We ran RPA@r²SCAN on MgAl₂ZrO₆ (P3̄m1) and found that its formation energy from the elements is -3.2 eV atom⁻¹.

When InGa₂BP₄ (R3m) is calculated with PBEsol, the formation energy from the elements is -0.1 eV atom⁻¹.

We ran HSE06 on InGeP (P3m1) (remark: doubtful: it includes the strain energy of another functional's geometry) and found that its formation energy from the elements is 0.1 eV atom⁻¹.

When RbMnS₂ (I4̄m2) is calculated with LDA (remark: not the ground state; doubtful), the formation energy from the elements is -0.8 eV atom⁻¹.

We ran HSE06 on Ca2TaO4 (I4/mmm) (remark: doubtful: it includes the strain energy of another functional's geometry) and found that its formation energy from the elements is -2.9 eV atom⁻¹.

When LiAgAl₂Se₄ (I4̄) is calculated with MACE-MPA-0 (machine-learned potential), the formation energy from the elements is -0.9 eV atom⁻¹.

When C₁₀H₁₂Sb₂O₄ (P1̄) is calculated with r²SCAN+D3(BJ), the formation energy from the elements is -0.2 eV atom⁻¹.

We ran r²SCAN+rVV10 on Sn₂H₂Cl₄ (P2₁/c) and found that its formation energy from the elements is -0.7 eV atom⁻¹.

When CBrAs (R3m) is calculated with rVV10, the formation energy from the elements is 0.9 eV atom⁻¹.

When ZrAuGa (P6̄m2) is calculated with AM05 (remark: doubtful: it relaxed to a cell whose proportions differ from the given one's by over 8%), the formation energy from the elements is -0.7 eV atom⁻¹.

When Mg2Hg2S3Se (R-3m) is calculated with r2SCAN, the formation energy from the elements is -0.8 eV atom⁻¹.

When MnRuIr₄ (P2/m) is calculated with PET-OMat-S (machine-learned potential), the formation energy from the elements is -0.1 eV atom⁻¹.

When In₃Sn₄ (C2/m) is calculated with PET-OMAD-S (machine-learned potential), the formation energy from the elements is 0.1 eV atom⁻¹.

When Ca3Cd2Ge4 (C2/m) is calculated with r2SCAN, the formation energy from the elements is -0.5 eV atom⁻¹.

We ran HSE06 on YNaSn₂S₄ (P2/m) (remark: doubtful: it includes the strain energy of another functional's geometry) and found that its formation energy from the elements is -1.1 eV atom⁻¹.

We ran BEEF-vdW on Mn₃Sn (Pm3̄n) (remark: not the ground state) and found that its formation energy from the elements is 0.2 eV atom⁻¹.

We ran PET-OMAD-S (machine-learned potential) on Mg₄Au₃Ga (R3̄m) and found that its formation energy from the elements is -0.5 eV atom⁻¹.

We ran HSE06 on Li₅MnPt₆ (Immm) (remark: not the ground state) and found that its formation energy from the elements is -0.6 eV atom⁻¹.

When Y2Pd3ZnSi4 (P-4m2) is calculated with MACE-MPA-0 (machine-learned potential), the formation energy from the elements is -0.8 eV atom⁻¹.

We ran MS-PBEl on SnGe₅S₂Se₄ (C2/m) (remark: doubtful: it includes the strain energy of another functional's geometry) and found that its formation energy from the elements is -0.1 eV atom⁻¹.

When Cu₂HPSe₄ (P1) is calculated with r2SCAN (remark: doubtful: it includes the strain energy of another functional's geometry), the formation energy from the elements is -0.1 eV atom⁻¹.

We ran MACE-MPA-0 (machine-learned potential) on Ta₃Co₄Cu (Pmmm) and found that its formation energy from the elements is -0.1 eV atom⁻¹.

When Ba₅Hg (C2/m) is calculated with AM05 (remark: doubtful: it includes the strain energy of another functional's geometry), the formation energy from the elements is -0.2 eV atom⁻¹.

We ran BEEF-vdW on LaInHgTe₃ (Cmcm) and found that its formation energy from the elements is -0.7 eV atom⁻¹.

When TiIrSi (Pnma) is calculated with rev-vdW-DF2 (remark: doubtful: it includes the strain energy of another functional's geometry), the formation energy from the elements is -1.0 eV atom⁻¹.

We ran r2SCAN on BaGeTeO₆ (P6̄c2) and found that its formation energy from the elements is -2.0 eV atom⁻¹.

When C₆H₆ClN (P2₁/m) is calculated with LDA (remark: doubtful: it includes the strain energy of another functional's geometry), the formation energy from the elements is -0.1 eV atom⁻¹.

We ran r2SCAN on InTlBr6 (R-3) and found that its formation energy from the elements is -0.9 eV atom⁻¹.

We ran HSE06 on La₂NiS₄ (Fmmm) and found that its formation energy from the elements is -1.9 eV atom⁻¹.

We ran LAK on Hf₃ZrFe₄ (I4/mmm) (ordering with I4/mmm symmetry, 50% of pairs unlike) (remark: doubtful: it includes the strain energy of another functional's geometry) and found that its formation energy from the elements is 0.1 eV atom⁻¹.

When Ca₄Pt₄AlCd (Pmmm) is calculated with MS-B86bl (remark: doubtful: it includes the strain energy of another functional's geometry), the formation energy from the elements is -0.8 eV atom⁻¹.

When AlAsO₄ (Cmcm) is calculated with LDA (remark: doubtful: it includes the strain energy of another functional's geometry), the formation energy from the elements is -2.2 eV atom⁻¹. In the lab, AlAsO4 (P3121) shows a formation enthalpy of -1431.1 kJ/mol (298.15 K).